Computed values

According to PBEsol, CaTaFe4 (F-43m) (+3% biaxial strain in the (001) plane) has a magnetic moment per atom of 1.00 μ_B/atom. At the WC level, MnTi2SnO6 (R3) shows a magnetic moment per atom of 0.50 μ_B/atom. At the HSE06 level, CdSn3Cu2O6 (P4mm) shows a magnetic moment per atom of 0.07 μ_B/atom. At the PBE level, CrVO4 (Cmmm) (-2% uniaxial strain along [001]) shows a magnetic moment per atom of 0.50 μ_B/atom. At the r²SCAN level, PdNi (Pm-3m) shows a magnetic moment per atom of 0.56 μ_B/atom. At the r²SCAN level, Sr2RuSnO6 (P4/mmm) shows a magnetic moment per atom of 0.20 μ_B/atom. According to PBEsol, C14 TiMn2 has a magnetic moment per atom of 0.03 μ_B/atom. According to PBEsol, CoPd (Pm-3m) has a magnetic moment per atom of 1.13 μ_B/atom. Measurements on CoPd (phase not stated) find a saturation moment per atom of 1.16 μB. At the PBEsol level, CoCu2Ni (Cm) shows a magnetic moment per atom of 0.52 μ_B/atom. According to r²SCAN, ScV4Cu3O12 (C2/m) has a magnetic moment per atom of 0.05 μ_B/atom. According to PBEsol, ZnMn2Te3 (P-3m1) has a magnetic moment per atom of 0.01 μ_B/atom. At the PBE level, MoNiSi (F-43m) shows a magnetic moment per atom of 0.48 μ_B/atom. According to LDA, Fe4Co3Pd (Im-3m) (+1.2% shear strain between [001] and [110]) has a magnetic moment per atom of 2.06 μ_B/atom. According to r²SCAN, calcite-type FeBO3 (R-3c) (spins alternating (0001) planes) has a magnetic moment per atom of 0.00 μ_B/atom. At the PBE+U level, Tl2VO3 (Pnma) shows a magnetic moment per atom of 0.17 μ_B/atom. According to PBEsol, Mn3Co3In2N2 (Pmmm) has a magnetic moment per atom of 0.65 μ_B/atom. At the PBEsol level, Co2Pt2SnSb (R3m) shows a magnetic moment per atom of 0.62 μ_B/atom. At the PBEsol level, Pt4Mn3Al (Im-3m) (on the lattice of Ni4Mn3Al) shows a magnetic moment per atom of 1.37 μ_B/atom. According to PW91, a sheet of MnFeTe2 (+1% uniaxial strain in its plane, at right angles to a shortest lattice vector) has a magnetic moment per atom of 0.95 μ_B/atom. According to r²SCAN, La2TiBiO6 (R3) (at 2 GPa) has a magnetic moment per atom of 0.10 μ_B/atom. According to PBEsol, Mo4InSe8 (F-43m) (+3% uniaxial strain along [110]) (remark: doubtful: the cells may differ in a second way, such as a distortion that only some of them made, so their differences needn't come from the stated change) has a magnetic moment per atom of 0.07 μ_B/atom. According to PBE, FeCo7 (Fmmm) has a magnetic moment per atom of 1.76 μ_B/atom. At the r²SCAN level, MnFeSn (P63/mmc) shows a magnetic moment per atom of 1.89 μ_B/atom. At the PBE level, LaMn4Al8 (I4/mmm) shows a magnetic moment per atom of 0.00 μ_B/atom.